Within r2SCAN, Bi16Ti15SiO56 in P-1 is found to have a formation energy of -2.4 eV per atom.